Crystal	Symmetry	Case	Theory	Remark	Result
L21 AlCo2Ti	-	Rh dopant on a Co site (Rh(Co)), substituted fraction x = 1/16	GGA-PBEsol	-	density of states within about 0.4 eV of the Fermi energy 0.570 states/eV per atom; spin polarization ratio near the Fermi energy 37.98 %; total spin moment per cell 7.744 Bohr magnetons; maximum atom-resolved spin moment 0.626 Bohr magnetons
τ-manganese aluminum	-	W dopant on a Mn site (W(Mn)), substituted fraction x = 1/16	GGA-PBEsol	-	density of states within about 0.4 eV of the Fermi energy 0.607 states/eV per atom; spin polarization ratio near the Fermi energy -31.73 %; total spin moment per cell 34.65 Bohr magnetons; maximum atom-resolved spin moment 2.425 Bohr magnetons
HfTi9Ge6	P312	neutral Ti vacancy (site 4 of 4), 32-atom cell	HSEsol	-	density of states within about 0.4 eV of the Fermi energy 0.448 states/eV per atom
NbTa5C6	P-3m1, #164	-	HSE	-	density of states within about 0.4 eV of the Fermi energy 0.244 states/eV per atom
Ga2In2N3As	Cm, #8	neutral As on the Ga site (As(Ga)) (site 1 of 2), 32-atom supercell	HSE	-	density of states within about 0.4 eV of the Fermi energy 0.080 states/eV per atom
Al6Ga4PdAgLi6	P-62m, #189	-	r²SCAN	-	density of states within about 0.4 eV of the Fermi energy 0.272 states/eV per atom; excess enthalpy over a mechanical mixture of P-62m Li3PdGa2Al3 and P-62m Li3AgGa2Al3 0.623 meV/atom
InSr3O	Pmma, #51	-	SOGGA	-	density of states within about 0.4 eV of the Fermi energy 0.561 states/eV per atom
NiCu4Pt2Rh	I4/mmm, #139	-	HISS	-	density of states within about 0.4 eV of the Fermi energy 0.540 states/eV per atom
Si2CGe	Pm, #6	neutral missing Si atom (v(Si)) (site 8 of 8), 32-atom supercell	AM05	-	density of states within about 0.4 eV of the Fermi energy 0.153 states/eV per atom
Zr3Se2	I4/mmm, #139	-	r²SCAN	-	density of states within about 0.4 eV of the Fermi energy 0.417 states/eV per atom
Y3MgSr3S8	R-3m, #166	neutral missing Y atom (v(Y)), 30-atom supercell	HSE	-	density of states within about 0.4 eV of the Fermi energy 0.195 states/eV per atom
TiZrSn2S4Se4	P-1, #2	-	vdW-DF-C09	-	density of states within about 0.4 eV of the Fermi energy 0.253 states/eV per atom
Cr3Ge	Pm-3n, #223	Sb dopant on a Ge site (Sb(Ge)), substituted fraction x = 1/8	HSE	-	density of states within about 0.4 eV of the Fermi energy 0.521 states/eV per atom
Au7Ag5	C2/m	-	r²SCAN	-	density of states within about 0.4 eV of the Fermi energy 0.258 states/eV per atom
Bi2Cu2LaS2O4	C2/m, #12	Cl dopant on a S site (Cl(S)), substituted fraction x = 1/8	SG4	-	density of states within about 0.4 eV of the Fermi energy 0.284 states/eV per atom
AgAu3	Pmm2, #25	-	WC	-	density of states within about 0.4 eV of the Fermi energy 0.271 states/eV per atom
AlV2N	R-3m, #166	neutral N interstitial (N(i)), 28-atom supercell	r²SCAN	-	density of states within about 0.4 eV of the Fermi energy 0.767 states/eV per atom
Ni4AgIn	F-43m	Co substituting for Ni, 1 in 16	HISS	-	density of states within about 0.4 eV of the Fermi energy 0.274 states/eV per atom; spin polarization ratio near the Fermi energy -18.09 %; total spin moment per cell 13.31 Bohr magnetons; maximum atom-resolved spin moment 1.805 Bohr magnetons
Cu4YMg	F-43m, #216	-	r2SCAN+SOC	-	density of states within about 0.4 eV of the Fermi energy 0.429 states/eV per atom
In3Ag8Sr3	C2/m, #12	neutral missing Sr atom (v(Sr)) (17-fold site), 28-atom supercell	r²SCAN	-	density of states within about 0.4 eV of the Fermi energy 0.410 states/eV per atom
Ca3Pt7Al2	C2/m	neutral Al-on-Ca antisite (20-fold site), 36-atom cell	GGA-PBEsol	-	density of states within about 0.4 eV of the Fermi energy 0.405 states/eV per atom
ZrHfBr4Cl2	C2, #5	-	TM	doubtful	density of states within about 0.4 eV of the Fermi energy 0.583 states/eV per atom
ScCoNiGa	F-43m	neutral Sc-on-Co antisite, 32-atom cell	r2SCAN+rVV10	-	density of states within about 0.4 eV of the Fermi energy 0.335 states/eV per atom; spin polarization ratio near the Fermi energy 57.21 %; total spin moment per cell 8.373 Bohr magnetons; maximum atom-resolved spin moment 1.306 Bohr magnetons
PbAu3La4	Pmm2, #25	-	r²SCAN	-	density of states within about 0.4 eV of the Fermi energy 0.919 states/eV per atom